With r²SCAN+rVV10, we obtain for Ba4Se3Br (I4/mmm, No. 139) a Br-site Vzz of -0.52 ×10²¹ V/m², an EFG asymmetry parameter η at the Br site of 0.00, an absolute value of the nuclear quadrupole coupling constant of bromine of 3.87 MHz and a highest pure quadrupole resonance frequency of bromine of 1.94 MHz. Calculations on C12H34Cl2N4O2P2Pt (P-1, No. 2) with r²SCAN+rVV10 yield a Cl-site Vzz of -3.43 ×10²¹ V/m², an EFG asymmetry parameter η at the Cl site of 0.64, an absolute value of the nuclear quadrupole coupling constant of chlorine of 6.78 MHz and a highest pure quadrupole resonance frequency of chlorine of 3.61 MHz. Calculations on MgGa2Cl6 (C2/c, No. 15) with r²SCAN+rVV10 yield a Mg-site Vzz of -1.74 ×10²¹ V/m², an EFG asymmetry parameter η at the Mg site of 0.61, an absolute value of the nuclear quadrupole coupling constant of magnesium of 8.37 MHz, a highest pure quadrupole resonance frequency of magnesium of 2.36 MHz, a Ga-site Vzz of -11.0 ×10²¹ V/m² and an EFG asymmetry parameter η at the Ga site of 0.59. Calculations on Rb2KCdF6 (P21/c, No. 14) with r²SCAN yield a Rb-site Vzz of -2.14 ×10²¹ V/m², an EFG asymmetry parameter η at the Rb site of 0.45, an absolute value of the nuclear quadrupole coupling constant of rubidium of 6.92 MHz, a highest pure quadrupole resonance frequency of rubidium of 3.58 MHz, a K-site Vzz of -0.21 ×10²¹ V/m² and an EFG asymmetry parameter η at the K site of 0.63. Calculations on KLi2AcAs2 (P-3m1, No. 164) with r²SCAN+rVV10 yield a K-site Vzz of -1.48 ×10²¹ V/m², an EFG asymmetry parameter η at the K site of 0.00, an absolute value of the nuclear quadrupole coupling constant of potassium of 2.16 MHz, a highest pure quadrupole resonance frequency of potassium of 1.08 MHz, a Li-site Vzz of 0.31 ×10²¹ V/m² and an EFG asymmetry parameter η at the Li site of 0.00. With r²SCAN, we obtain for Zr3Fe2In3 (P-62m, No. 189) an In-site Vzz of -9.89 ×10²¹ V/m², an EFG asymmetry parameter η at the In site of 0.68, an absolute value of the nuclear quadrupole coupling constant of indium of 185 MHz and a highest pure quadrupole resonance frequency of indium of 29.6 MHz. With r²SCAN+U, we obtain for K2PbNpCl8 (P2/m, No. 10) a K-site Vzz of 1.38 ×10²¹ V/m², an EFG asymmetry parameter η at the K site of 0.50, an absolute value of the nuclear quadrupole coupling constant of potassium of 2.01 MHz, a highest pure quadrupole resonance frequency of potassium of 1.04 MHz, a Pb-site Vzz of -40.8 ×10²¹ V/m² and an EFG asymmetry parameter η at the Pb site of 0.29. With r²SCAN, we obtain for Rh2ZnIn (P4/mmm, No. 123) a Zn-site Vzz of 0.43 ×10²¹ V/m², an EFG asymmetry parameter η at the Zn site of 0.00, an absolute value of the nuclear quadrupole coupling constant of zinc of 1.27 MHz, a highest pure quadrupole resonance frequency of zinc of 0.380 MHz, an In-site Vzz of -0.59 ×10²¹ V/m² and an EFG asymmetry parameter η at the In site of 0.00. With r²SCAN, we obtain for Ti2Co2CuAl5 (P4/mbm, No. 127) a Ti-site Vzz of -7.17 ×10²¹ V/m², an EFG asymmetry parameter η at the Ti site of 0.12, an absolute value of the nuclear quadrupole coupling constant of titanium of 42.8 MHz, a highest pure quadrupole resonance frequency of titanium of 9.17 MHz, a Co-site Vzz of 3.08 ×10²¹ V/m² and an EFG asymmetry parameter η at the Co site of 0.58. With r²SCAN+rVV10, we obtain for C16H32CuN14O6 (P-1, No. 2) a Cu-site Vzz of -7.04 ×10²¹ V/m², an EFG asymmetry parameter η at the Cu site of 0.17, an absolute value of the nuclear quadrupole coupling constant of copper of 37.5 MHz and a highest pure quadrupole resonance frequency of copper of 18.8 MHz. Calculations on La3PdSn3 (C2/m, No. 12) with r²SCAN yield a Pd-site Vzz of 5.29 ×10²¹ V/m², an EFG asymmetry parameter η at the Pd site of 0.21, an absolute value of the nuclear quadrupole coupling constant of palladium of 84.5 MHz and a highest pure quadrupole resonance frequency of palladium of 25.1 MHz. Calculations on KCrMo2O8 (P-3m1) with r²SCAN+U yield a K-site Vzz of -2.70 ×10²¹ V/m², an EFG asymmetry parameter η at the K site of 0.00, an absolute value of the nuclear quadrupole coupling constant of potassium of 3.93 MHz, a highest pure quadrupole resonance frequency of potassium of 1.97 MHz, a Cr-site Vzz of -0.33 ×10²¹ V/m² and an EFG asymmetry parameter η at the Cr site of 0.18. Calculations on Sr3CoN3 (P63/m, No. 176) with r²SCAN yield a Sr-site Vzz of 10.1 ×10²¹ V/m², an EFG asymmetry parameter η at the Sr site of 0.05, an absolute value of the nuclear quadrupole coupling constant of strontium of 74.7 MHz, a highest pure quadrupole resonance frequency of strontium of 12.4 MHz, a Co-site Vzz of 9.82 ×10²¹ V/m² and an EFG asymmetry parameter η at the Co site of 0.05. Calculations on Tl2LaCeS4 (P2/m, No. 10) with r²SCAN+rVV10 yield a La-site Vzz of 5.80 ×10²¹ V/m², an EFG asymmetry parameter η at the La site of 0.08, an absolute value of the nuclear quadrupole coupling constant of lanthanum of 28.9 MHz and a highest pure quadrupole resonance frequency of lanthanum of 6.18 MHz. With r²SCAN, we obtain for Sc5Ni4In (P4/mmm, No. 123) an In-site Vzz of -10.1 ×10²¹ V/m², an EFG asymmetry parameter η at the In site of 0.00, an absolute value of the nuclear quadrupole coupling constant of indium of 189 MHz and a highest pure quadrupole resonance frequency of indium of 31.5 MHz. With r²SCAN, we obtain for Ba2Pd4Zn3Sn (P-4m2, No. 115) a Ba-site Vzz of 2.47 ×10²¹ V/m², an EFG asymmetry parameter η at the Ba site of 0.74, an absolute value of the nuclear quadrupole coupling constant of barium of 14.1 MHz, a highest pure quadrupole resonance frequency of barium of 7.65 MHz, a Sn-site Vzz of -9.02 ×10²¹ V/m² and an EFG asymmetry parameter η at the Sn site of 0.00. Calculations on Y5InGa2 (I4/mcm, No. 140) with r²SCAN yield an In-site Vzz of 2.35 ×10²¹ V/m², an EFG asymmetry parameter η at the In site of 0.00, an absolute value of the nuclear quadrupole coupling constant of indium of 43.8 MHz, a highest pure quadrupole resonance frequency of indium of 7.31 MHz, a Ga-site Vzz of 4.99 ×10²¹ V/m² and an EFG asymmetry parameter η at the Ga site of 0.41. Calculations on Ni5PtAl2 (Pbam, No. 55) with r²SCAN yield an Al-site Vzz of 0.38 ×10²¹ V/m², an EFG asymmetry parameter η at the Al site of 0.59, an absolute value of the nuclear quadrupole coupling constant of aluminum of 1.34 MHz and a highest pure quadrupole resonance frequency of aluminum of 0.378 MHz. Calculations on CaLaCu4Si2 (P-6m2, No. 187) with r²SCAN yield a Ca-site Vzz of -2.13 ×10²¹ V/m², an EFG asymmetry parameter η at the Ca site of 0.00, an absolute value of the nuclear quadrupole coupling constant of calcium of 2.10 MHz, a highest pure quadrupole resonance frequency of calcium of 0.451 MHz, a La-site Vzz of -8.19 ×10²¹ V/m² and an EFG asymmetry parameter η at the La site of 0.00. With r²SCAN, we obtain for Ta4FeZn (P4/mcc, No. 124) a Ta-site Vzz of 11.6 ×10²¹ V/m², an EFG asymmetry parameter η at the Ta site of 0.16, an absolute value of the nuclear quadrupole coupling constant of tantalum of 891 MHz, a highest pure quadrupole resonance frequency of tantalum of 191 MHz, a Fe-site Vzz of 0.44 ×10²¹ V/m² and an EFG asymmetry parameter η at the Fe site of 0.00. Calculations on YCl (R-3m) with r²SCAN+rVV10 yield an Y-site Vzz of -2.18 ×10²¹ V/m², an EFG asymmetry parameter η at the Y site of 0.00, a Cl-site Vzz of -0.15 ×10²¹ V/m², an EFG asymmetry parameter η at the Cl site of 0.00, an absolute value of the nuclear quadrupole coupling constant of chlorine of 0.303 MHz and a highest pure quadrupole resonance frequency of chlorine of 0.151 MHz. Calculations on V4FeRu3 (Pmmm) with r²SCAN yield a Fe-site Vzz of -1.39 ×10²¹ V/m² and an EFG asymmetry parameter η at the Fe site of 0.11. Calculations on ScTiPt2Cu2Al2 (P-4m2, No. 115) with r²SCAN yield a Sc-site Vzz of -0.45 ×10²¹ V/m², an EFG asymmetry parameter η at the Sc site of 0.00, an absolute value of the nuclear quadrupole coupling constant of scandium of 2.39 MHz, a highest pure quadrupole resonance frequency of scandium of 0.511 MHz, a Ti-site Vzz of 0.47 ×10²¹ V/m² and an EFG asymmetry parameter η at the Ti site of 0.00. With r²SCAN, we obtain for CaRh2Ge2 (P4/nmm) a Ca-site Vzz of 0.69 ×10²¹ V/m², an EFG asymmetry parameter η at the Ca site of 0.00, an absolute value of the nuclear quadrupole coupling constant of calcium of 0.685 MHz and a highest pure quadrupole resonance frequency of calcium of 0.147 MHz.